Calculated properties

## reaction CH3C(CH2)CH2* → tmm* + H* on Al/Ru-terminated RuAl(110), tmm: trimethylenemethane
optB88-vdW//rev-vdW-DF2 results
remark: not checked against measurements
reaction energy E_rxn, non-interacting separate adsorbates: -0.08 eV

## amorphous SiO2 with 1.4 free OH per nm², etch step (*O)3Si(OH) + HF(g) → (*O)2SiF(OH) + *OH (HF breaking the Si-O back bond, with a neighbouring group of the surface as the proton's relay), at the Si that starts bonded to O at 1.62, O at 1.64, O at 1.64 and O at 1.66 Å, whose 1.64 Å bond breaks, 1.45 nm² cell
r²SCAN+rVV10 results
remark: not checked against measurements; one patch of a glass that a learned potential made; one site of one small amorphous model; other bonds change too; the surface is metastable, as it has a lower form
reaction energy ΔEr (product relative to isolated reactants): -1.12 eV

## elementary step CF3CHO* + * → CF3CO* + H* on Ir(100)
rev-vdW-DF2 results
remark: not checked against measurements
reaction energy E_rxn, non-interacting separate adsorbates: -0.87 eV

## GaN(0001), with OH on three in four of the top Ga atoms and H2O on the rest, etch step *Ga + *OH + HF(g) + HF(g) → *Ga-F + HF(g) + H2O(g) (HF turning OH into H2O, with a second HF as the proton's relay), 1.05 nm² cell
rev-vdW-DF2//r²SCAN+rVV10 results
remark: not checked against measurements; the polar slab has an unscreened field; the surface is metastable, as it has a lower form
reaction energy from the separated reactants to the separated products: -0.26 eV
ΔE_rxn (separated reactants → separated products, most favourable site found): -0.33 eV
final-state energy before desorption, relative to the separated reactants: -1.10 eV
co-desorption energy of the two gaseous products: 0.84 eV

## the reaction SiClN(C(CH3)(NCH(CH3)2))(CH(CH3)2)* → SiN(C(CH3)(NCH(CH3)2))(CH(CH3)2)* + Cl* on Co/Si-terminated CoSi2(110)
rev-vdW-DF2 results
remark: not checked against measurements
reaction energy E_rxn, non-interacting separate adsorbates: -0.55 eV

## hydrogenated amorphous carbon (a-C:H, 36 at.% H, C96H54 cell), reaction C=C + HBr → C(Br)-CH of one molecule with one C=C bond, at one 1.34 Å bond picked as typical, with the attacked C bonded to 1 H and 2 C, and the double bond's other C to 3 C at angles of 114° and 123° to the bond
r²SCAN on r²SCAN+rVV10 geometries results
remark: the same calculation in r2SCAN+rVV10 missed its lab check on reaction energies; the glass is a bond-switching model
ΔEr with respect to the isolated gas molecule and the empty glass host (exothermic if < 0): 1.71 eV

## the reaction CH3OH* → CH3O* + H* on Si/Ti-terminated C54-TiSi2(131) (axes a < b < c)
rev-vdW-DF2 results
remark: not checked against measurements
reaction energy E_rxn, non-interacting separate adsorbates: -0.75 eV

## hydroxylated hexagonal La2O3(0001), with 10.0 OH per nm², reaction O-H* + O-La(OH)2* → (O)2La(OH)* + H2O (condensation; following O-H* + LaCp3 → O-La(C5H5)2* + CpH and then O-La(C5H5)2* + H2O → O-La(C5H5)(OH)* + CpH and then O-La(C5H5)(OH)* + H2O → O-La(OH)2* + CpH; the grafted La is bonded to one O and two OH of the surface), 1.20 nm² cell
rev-vdW-DF2//r²SCAN+rVV10 results
remark: not checked against measurements
reaction energy including product desorption: 1.40 eV
reaction energy including product desorption, at the best site found: 1.17 eV
energy change of reaction up to the adsorbed products: 0.51 eV
energy needed to release the adsorbed product into the gas phase: 0.89 eV

## Ni(CH2CHCH2)2 + O → Ni(CH2CHCH2) + CH2CHCH2O reaction with all species adsorbed on Ni(111)
optB88-vdW//rev-vdW-DF2 results
remark: this method puts whole depositions too far uphill
reaction energy E_rxn, non-interacting separate adsorbates: 0.39 eV

## the reaction CH3CH(CH2)CH3* → CH3C(CH2)CH3* + H* on Al-terminated θ-CuAl2(001) precovered with 2.7 (Cp) per nm², 1.83 nm² cell
rev-vdW-DF2 results
remark: not checked against measurements; the layer rearranges into a higher form than its reference, and a lower one may exist
reaction energy E_rxn, non-interacting separate adsorbates: -0.08 eV

## amorphous Si2N2O, reaction Si-N + H2S → Si-SH + H-N of one molecule with one Si-N bond, at one 1.72 Å bond picked for a low transition state, with the attacked Si bonded to 1 O and 3 N, and the leaving N to 3 Si at angles of 87° and 122° to the bond
r²SCAN on r²SCAN+rVV10 geometries results
remark: the same calculation in r2SCAN+rVV10 missed its lab check on reaction energies; a learned potential made the glass; the attacked bond doesn't fully break
ΔEr with respect to the isolated gas molecule and the empty glass host (exothermic if < 0): 1.22 eV

## Si0.5Ge0.5(100)-p(2×2) buckled-dimer surface, no adsorbates, etch step (*Ge)(*GeCl)(*Si)SiCl → (*Ge)(*Si)SiCl2 + *Ge (Cl moving from its neighbour; once the site has reacted with 1 Cl2), 1.22 nm² cell
RPBE//r²SCAN+rVV10 results
remark: not checked against measurements; one random arrangement of the alloy
reaction energy: 1.21 eV

## HCO* → CH* + O* on Si-terminated HfSi(210) (b < c < a)
optB88-vdW//rev-vdW-DF2 results
remark: not checked against measurements
reaction energy E_rxn, non-interacting separate adsorbates: -1.65 eV

## elementary step CCF3* + * → CCF2* + F* on Rh(100)
RPBE//rev-vdW-DF2 results
remark: not checked against measurements
reaction energy E_rxn, non-interacting separate adsorbates: 0.22 eV

## the reaction cyclo[CH2CH2CH2CHCH]* → cyclo[CH2CH2CHCHCH]* + H* on Pt(111)
r²SCAN+rVV10//rev-vdW-DF2 results
remark: not checked against measurements
reaction energy E_rxn, non-interacting separate adsorbates: -0.31 eV

## transfer of one H atom from adsorbed cyclo[CCHCHCHCHCH] to the surface, giving cyclo[CCCHCHCHCH]*, on the silicon-terminated (110) facet of Mo5Si3
rev-vdW-DF2 results
remark: not checked against measurements
reaction energy E_rxn, non-interacting separate adsorbates: -0.53 eV

## bare α-Al2O3(0001), ligand transfer O* + PCl3 → O-PCl2* + Cl*, which hands Cl to a top Al atom (originally bonded to 3 O), 1.37 nm² cell
RPBE//r²SCAN+rVV10 results
remark: not checked against measurements; other bonds change too
ΔE from the separated reactants to the product: -3.67 eV

## Si(100)-(2×1):F with one F on each dimer atom, etch step F(g) → F (on its neighbour Si), with the surface's Si-Si parted (the first reaction of F• near the Ge-Si back bond of (*Si)2(*SiF)GeF; Ge in place of the reacting Si atom), 1.18 nm² cell
HSE06-D3(BJ)//r²SCAN+rVV10 with a CCSD(T) cluster correction results
remark: not checked against measurements
ΔE from the separated reactants to the product: -3.16 eV

## amorphous Ga2O3, reaction Ga-O + HCl → Ga-Cl + H-O of one molecule with one Ga-O bond, at one 1.84 Å bond picked as typical, with the attacked Ga bonded to 4 O, and the leaving O to 3 Ga at angles of 114° and 114° to the bond
r²SCAN on r²SCAN+rVV10 geometries results
remark: the same calculation in r2SCAN+rVV10 missed its lab check on reaction energies; a learned potential made the glass; other bonds change too; the search is unsure in glasses with a metal; the molecule falls apart with no barrier; the attacked bond doesn't fully break
ΔEr with respect to the isolated gas molecule and the empty glass host (exothermic if < 0): 1.17 eV

## the reaction SiH3CH3* → CH3* + SiH3* on Si-terminated tetragonal MoSi2(112) precovered with 3.6 (Cp) per nm², 1.65 nm² cell
RPBE//rev-vdW-DF2 results
remark: not checked against measurements; the layer rearranges into a higher form than its reference, and a lower one may exist; the search may have missed a lower arrangement of the layer
reaction energy E_rxn, non-interacting separate adsorbates: 0.66 eV

## *HfNF2 → *HfNF + *F on the Hf/N-terminated HfN(100) facet
RPBE//rev-vdW-DF2 results
remark: this method puts whole depositions too far uphill
reaction energy E_rxn, non-interacting separate adsorbates: 0.17 eV

## the reaction HCOOH* → CHOH* + O* on Ru(0001) precovered with 11.8 F per nm², 1.02 nm² cell
r²SCAN+rVV10//rev-vdW-DF2 results
remark: not checked against measurements
reaction energy E_rxn, non-interacting separate adsorbates: 1.00 eV

## reaction Mo((CH3)3CNH)((CH3)3CN)N* + H* → Mo((CH3)3CN)N* + (CH3)3CNH2* on Mo/N-terminated β-Mo2N(001)
RPBE//rev-vdW-DF2 results
remark: this method puts whole depositions too far uphill; the program warned about an electronic state
reaction energy E_rxn, non-interacting separate adsorbates: 0.58 eV

## β-Si3N4(0001) surface with 6.0 NH2/nm² and 6.0 NH/nm², reaction N-Zr(NH2)(NMe2)2* + NH3 → N-Zr(NH2)2(NMe2)* + HNMe2 (co-reactant's ligand exchange; following N-H* + Zr(NMe2)4 → N-Zr(NMe2)3* + HNMe2 and then N-Zr(NMe2)3* + NH3 → N-Zr(NH2)(NMe2)2* + HNMe2; the grafted Zr is bonded to one NH and one NH2 of the surface), 1.50 nm² cell
HSE06-D3(BJ)//r²SCAN+rVV10 with a CCSD(T) cluster correction results
remark: not checked against measurements
reaction energy from separated reactants to separated products: 0.46 eV
reaction energy ΔE from non-interacting reactants to adsorbed products, desorption not included: -0.43 eV
energy change on desorption of the product molecule (adsorbed → gas): 0.89 eV